Crystal & Space group & Case & Theory & Remark & Substitution energy [eV] \\
\hline
SD-Li$_{2}$PNO$_{2}$ & - & Ge replacing P, 1 in 6 & PW91 & doubtful: it includes the strain energy of another functional's geometry & 4.45 \\
monoclinic InSc$_{7}$N$_{8}$ & C2/m, No. 12 & Y replacing Sc (site 4 of 4), 1 in 21 & DFT (PBE) & - & 0.73 \\
corundum-type In$_{2}$O$_{3}$ & - & Ce replacing In, 1 in 12 & DFT (PBEsol) & doubtful & -4.14 \\
inverse spinel Ga$_{2}$MgO$_{4}$ & Imma, No. 74 & In replacing Ga (4-fold site), 1 in 16 & r²SCAN+rVV10 & - & 1.06 \\
triclinic BiSb$_{3}$Se$_{3}$Te$_{3}$ & P1, No. 1 & As replacing Sb (next to 2 Se and 4 Te), 1 in 9 & PET-OMat-S+D3(BJ) (machine-learned potential) & - & 0.44 \\
triclinic Mo$_{2}$WNbS$_{8}$ & P1, No. 1 & As replacing S (site 5 of 8), 1 in 24 & DFT (PBEsol) & doubtful: it includes the strain energy of another functional's geometry & 2.04 \\
rhombohedral Al$_{5}$Mo & R-3c, No. 167 & Nb replacing Mo, 1 in 8 & MACE-MPA-0 (machine-learned potential) & - & -0.20 \\
trigonal Al$_{2}$InAs$_{3}$ & P3m1, No. 156 & Zn replacing Al (site 2 of 2), 1 in 8 & PW91 & doubtful: it includes the strain energy of another functional's geometry & 1.05 \\
monoclinic TiHf$_{4}$C$_{5}$ & C2/m, No. 12 & Nb replacing Hf (site 2 of 2), 1 in 12 & r2SCAN meta-GGA & - & 0.56 \\
GeSi2N4 & Pm & In substituting for Ge (site 1 of 2), 1 in 4 & DFT (PBE) & doubtful & 3.26 \\
monoclinic Pd$_{2}$TiZrSi$_{4}$ & Pm, No. 6 & Bi replacing Si (site 1 of 4), 1 in 16 & r2SCAN meta-GGA & - & 1.84 \\
costibite CoSbS & Pmn21 & Ga substituting for Co, 1 in 8 & r2SCAN meta-GGA & doubtful: it includes the strain energy of another functional's geometry & 1.20 \\